Computed values

Ni2ZnHgGa2 (Pmmm), 1 + 1 superlattice by WC (remark: doubtful: the average over energy may be far from the value at the Fermi level itself, and can even change the other way) => density of states within about 0.4 eV of the Fermi level 0.408 states/eV per atom